Computed values

When FeReO$_4$ (I4$_1$md, #109) is calculated with r²SCAN+U, the density is 7.87 g/cc, the E$_{hull}$ (compound itself excluded from the hull) is 52 meV per atom and the density of states at the Fermi level is 0.16 per eV per atom.